{"compound": "the gas-phase reaction Hf(CH3O)3Cp + SiH(OSiH3)3 → HfH(CH3O)3 + Si(OSiH3)3(cyclo[CHCHCHCHCH])", "system": "second reactant: a molecular model of a hydride; surface modeled: silica", "method": "r²SCAN-D4//ωB97X-D3(BJ)", "remark": "not checked against measurements", "ΔHr(T = 298 K) [kJ/mol]": 131.9}
{"compound": "gas-phase ligand exchange MoHCp(CO)3 + Al(CH3)3 → MoH(CH3)(CO)3 + Al(CH3)2Cp", "method": "PBE0-D3(BJ)//ωB97X-D3(BJ)", "remark": "not checked against measurements", "ΔHr(T = 298 K) [kJ/mol]": 244.1}
{"compound": "gas-phase addition pathway from RuOF4 + HI to Ru(OH)F4I", "method": "PW6B95-D3(BJ)//ωB97X-D3(BJ)", "remark": "not checked against measurements; spin-contaminated", "ΔHr(T = 298 K) [kJ/mol]": -60.7}
{"compound": "reaction of BBr3 with CH3CH(CH3)OH to form BBr2OCH(CH3)2 and HBr in the gas phase", "method": "PBE0-D3(BJ)//ωB97X-D3(BJ)", "ΔHr(T = 298 K) [kJ/mol]": -78.5}
{"compound": "reaction of SiH(CH3)(OH)2 with H2O to form SiH(OH)3 and CH4 in the gas phase", "method": "ωB97M-V//ωB97X-D3(BJ)", "ΔHr(T = 298 K) [kJ/mol]": -113.5, "free enthalpy of reaction ΔrG at 100 °C and 1 bar [kJ/mol]": -109.8, "free enthalpy of reaction ΔrG at 200 °C and 1 bar [kJ/mol]": -108.7, "free enthalpy of reaction ΔrG at 300 °C and 1 bar [kJ/mol]": -107.5, "free enthalpy of reaction ΔrG at 400 °C and 1 bar [kJ/mol]": -106.3}
{"compound": "gas-phase protolysis Sc(Me-amd)Cp2 + HCOOH → Sc(HCOO)Cp2 + HMe-amd", "system": "HMe-amd: N,N'-dimethylacetamidine, Me-amd: N,N'-dimethylacetamidinate", "method": "PW6B95-D3(BJ)//ωB97X-D3(BJ)", "remark": "the same calculation in ωB97M-V missed its lab check on transition metals' reaction enthalpies", "ΔHr(T = 298 K) [kJ/mol]": -49.0}
{"compound": "reaction of SiCl(CH3)(OCH3)2 with CH3OH to form SiCl(OCH3)3 and CH4 in the gas phase", "method": "r²SCAN-D4//ωB97X-D3(BJ)", "ΔHr(T = 298 K) [kJ/mol]": -113.0}
{"compound": "the gas-phase protolysis RhH(CO)4 + CH3CH2OH → Rh(CH3CH2O)(CO)4 + H2", "method": "ωB97M-V//ωB97X-D3(BJ)", "remark": "this method missed its lab check on transition metals' reaction enthalpies", "ΔHr(T = 298 K) [kJ/mol]": 100.0, "free enthalpy of reaction ΔrG at 100 °C and 1 bar [kJ/mol]": 115.2, "free enthalpy of reaction ΔrG at 200 °C and 1 bar [kJ/mol]": 119.7, "free enthalpy of reaction ΔrG at 300 °C and 1 bar [kJ/mol]": 124.0, "free enthalpy of reaction ΔrG at 400 °C and 1 bar [kJ/mol]": 128.2}
{"compound": "gas-phase protolysis Pt(CH3)3Cp + PH3 → Pt(CH3)2(PH2)Cp + CH4", "method": "PW6B95-D3(BJ)//ωB97X-D3(BJ)", "remark": "the same calculation in ωB97M-V missed its lab check on transition metals' reaction enthalpies", "ΔHr(T = 298 K) [kJ/mol]": -91.6}
{"compound": "reaction of SiHCl2F with HF to form SiHClF2 and HCl in the gas phase", "method": "r²SCAN-D4//ωB97X-D3(BJ)", "ΔHr(T = 298 K) [kJ/mol]": -55.6}
{"compound": "gas-phase reaction of HfF4 with HN(CH3)2 to form Hf(N(CH3)2)F3 by proton transfer and HF elimination", "method": "PBE0-D3(BJ)//ωB97X-D3(BJ)", "remark": "the same calculation in ωB97M-V missed its lab check on transition metals' reaction enthalpies", "ΔHr(T = 298 K) [kJ/mol]": 97.5}
{"compound": "gas-phase ligand exchange NbCp(CO)4 + AlCl3 → NbCl(CO)4 + AlCpCl2", "method": "ωB97M-V//ωB97X-D3(BJ)", "remark": "not checked against measurements", "ΔHr(T = 298 K) [kJ/mol]": 158.7, "free enthalpy of reaction ΔrG at 100 °C and 1 bar [kJ/mol]": 151.6, "free enthalpy of reaction ΔrG at 200 °C and 1 bar [kJ/mol]": 149.7, "free enthalpy of reaction ΔrG at 300 °C and 1 bar [kJ/mol]": 147.8, "free enthalpy of reaction ΔrG at 400 °C and 1 bar [kJ/mol]": 145.8}
{"compound": "oxidative addition Rh(CH2CHCH2)(CO)2(g) + SiH4(g) → RhH(CH2CHCH2)(SiH3)(CO)2(g)", "method": "r²SCAN-D4//ωB97X-D3(BJ)", "remark": "the same calculation in ωB97M-V missed its lab check on transition metals' reaction enthalpies", "ΔHr(T = 298 K) [kJ/mol]": -22.7}
{"compound": "the gas-phase abstraction Ir(Me-amd)(CO)2 + CH3 → Ir(CH3NC(CH3)NCH2)(CO)2 + CH4", "system": "Me-amd: N,N'-dimethylacetamidinate", "method": "r²SCAN-D4//ωB97X-D3(BJ)", "remark": "the same calculation in ωB97M-V missed its lab check on transition metals' reaction enthalpies", "ΔHr(T = 298 K) [kJ/mol]": -73.2}
{"compound": "reaction of NbH2F3 with H2 to form NbH3F2 and HF in the gas phase", "method": "PBE0-D3(BJ)//ωB97X-D3(BJ)", "remark": "the same calculation in ωB97M-V missed its lab check on transition metals' reaction enthalpies", "ΔHr(T = 298 K) [kJ/mol]": 108.3}
{"compound": "gas-phase reaction of SnCl4 with CH3C(O)OH to form Sn(CH3C(O)O)Cl3 by proton transfer and HCl elimination", "method": "PBE0-D3(BJ)//ωB97X-D3(BJ)", "ΔHr(T = 298 K) [kJ/mol]": 27.0}
{"compound": "the gas-phase protolysis Al(C2H5)2Cl + HCl → Al(C2H5)Cl2 + C2H6", "method": "CCSD(T)//ωB97X-D3(BJ)", "ΔHr(T = 298 K) [kJ/mol]": -166.8}
{"compound": "gas-phase silyl group transfer between RuOF4 and Si2Cl6 producing RuO(SiCl3)F3 and SiCl3F", "method": "PW6B95-D3(BJ)//ωB97X-D3(BJ)", "remark": "not checked against measurements; a species has a lower, rearranged form", "ΔHr(T = 298 K) [kJ/mol]": -232.8}
{"compound": "gas-phase ligand exchange PtH(CH3)2Cp + SiH4 → PtH2(CH3)Cp + SiH3CH3", "method": "CCSD(T)//ωB97X-D3(BJ)", "remark": "not checked against measurements", "ΔHr(T = 298 K) [kJ/mol]": -57.4}
{"compound": "reaction of SnCl4 with H2O2 to form Sn(OOH)Cl3 and HCl in the gas phase", "method": "r²SCAN-D4//ωB97X-D3(BJ)", "ΔHr(T = 298 K) [kJ/mol]": 50.2}
{"compound": "oxidative addition Rh(CH2CHCH2)(CO)2(g) + HBr(g) → RhH(CH2CHCH2)Br(CO)2(g)", "method": "PW6B95-D3(BJ)//ωB97X-D3(BJ)", "remark": "the same calculation in ωB97M-V missed its lab check on transition metals' reaction enthalpies; the path may end in a higher isomer of the product", "ΔHr(T = 298 K) [kJ/mol]": -38.3}
{"compound": "gas-phase addition pathway from MoO2Cl2 + H2S to MoO(OH)(SH)Cl2", "method": "r²SCAN-D4//ωB97X-D3(BJ)", "remark": "not checked against measurements", "ΔHr(T = 298 K) [kJ/mol]": 11.4}
{"compound": "insertion reaction SnCl2 + SiCl2 → Sn(SiCl3)Cl in the gas phase", "method": "ωB97M-V//ωB97X-D3(BJ)", "ΔHr(T = 298 K) [kJ/mol]": -97.5, "free enthalpy of reaction ΔrG at 100 °C and 1 bar [kJ/mol]": -37.2, "free enthalpy of reaction ΔrG at 200 °C and 1 bar [kJ/mol]": -19.9, "free enthalpy of reaction ΔrG at 300 °C and 1 bar [kJ/mol]": -2.6, "free enthalpy of reaction ΔrG at 400 °C and 1 bar [kJ/mol]": 14.6}
{"compound": "gas-phase protolysis Pt(MeCp)(CH3)3 + CH3C(O)OH → Pt(CH3C(O)O)(MeCp)(CH3)2 + CH4", "method": "PBE0-D3(BJ)//ωB97X-D3(BJ)", "remark": "the same calculation in ωB97M-V missed its lab check on transition metals' reaction enthalpies", "ΔHr(T = 298 K) [kJ/mol]": -17.9}
{"compound": "gas-phase ligand exchange Ru(Me-amd)2(CO)2 + SiH(CH3)3 → RuH(Me-amd)(CO)2 + Si(CH3)3(N(C(CH3)(NCH3))(CH3))", "system": "Me-amd: N,N'-dimethylacetamidinate", "method": "PBE0-D3(BJ)//ωB97X-D3(BJ) (ωB97X-V for some structures)", "remark": "not checked against measurements", "ΔHr(T = 298 K) [kJ/mol]": 11.7}
{"compound": "homogeneous gas reaction in which Pt(CH2CHCH2)2 and AlH3 swap ligands to yield PtH(CH2CHCH2) and AlH2(CH2CHCH2)", "method": "CCSD(T)//ωB97X-D3(BJ)", "remark": "not checked against measurements", "ΔHr(T = 298 K) [kJ/mol]": 95.8}
{"compound": "gas-phase protolysis Nb(N(CH3)2)5 + CH3CH(CH3)OH → Nb(CH3CH(CH3)O)(N(CH3)2)4 + HN(CH3)2", "method": "PBE0-D3(BJ)//ωB97X-D3(BJ)", "remark": "the same calculation in ωB97M-V missed its lab check on transition metals' reaction enthalpies", "ΔHr(T = 298 K) [kJ/mol]": -58.4}
{"compound": "the gas-phase protolysis SiH2FN(CH3)2 + HF → SiHF2N(CH3)2 + H2", "method": "r²SCAN-D4//ωB97X-D3(BJ)", "ΔHr(T = 298 K) [kJ/mol]": -153.9}
{"compound": "reaction of MoO(CH3O)2Cl2 with CH3OH to form MoO(CH3O)3Cl and HCl in the gas phase", "method": "ωB97M-V//ωB97X-D3(BJ)", "remark": "this method missed its lab check on transition metals' reaction enthalpies", "ΔHr(T = 298 K) [kJ/mol]": 15.2, "free enthalpy of reaction ΔrG at 100 °C and 1 bar [kJ/mol]": 18.5, "free enthalpy of reaction ΔrG at 200 °C and 1 bar [kJ/mol]": 19.8, "free enthalpy of reaction ΔrG at 300 °C and 1 bar [kJ/mol]": 20.9, "free enthalpy of reaction ΔrG at 400 °C and 1 bar [kJ/mol]": 22.0}
{"compound": "gas-phase reaction CH3CH2N(CH3)CH3 → HN(CH3)2 + C2H4", "method": "ωB97M(2)//PBE0-D3(BJ)", "remark": "not checked against measurements", "ΔHr(T = 298 K) [kJ/mol]": 91.0}
{"compound": "gas-phase oxidative addition Pt(CH3)2(cod) + CH3CH2I → Pt(C2H5)(CH3)2(cod)I", "system": "cod: 1,5-cyclooctadiene", "method": "ωB97M-V//ωB97X-D3(BJ)", "remark": "this method missed its lab check on transition metals' reaction enthalpies", "ΔHr(T = 298 K) [kJ/mol]": -14.9, "free enthalpy of reaction ΔrG at 100 °C and 1 bar [kJ/mol]": 55.7, "free enthalpy of reaction ΔrG at 200 °C and 1 bar [kJ/mol]": 75.3, "free enthalpy of reaction ΔrG at 300 °C and 1 bar [kJ/mol]": 94.8, "free enthalpy of reaction ΔrG at 400 °C and 1 bar [kJ/mol]": 114.4}
{"compound": "gas-phase oxidative addition of SiH2Cl2 to Cu(acac) to form CuH(SiHCl2)(acac)", "system": "acac: acetylacetonate", "method": "ωB97M-V//ωB97X-D3(BJ)", "remark": "this method missed its lab check on transition metals' reaction enthalpies; a species has a lower, rearranged form; a species is a high-lying triplet, not what would really form", "ΔHr(T = 298 K) [kJ/mol]": 190.5, "free enthalpy of reaction ΔrG at 100 °C and 1 bar [kJ/mol]": 243.9, "free enthalpy of reaction ΔrG at 200 °C and 1 bar [kJ/mol]": 259.5, "free enthalpy of reaction ΔrG at 300 °C and 1 bar [kJ/mol]": 275.0, "free enthalpy of reaction ΔrG at 400 °C and 1 bar [kJ/mol]": 290.4}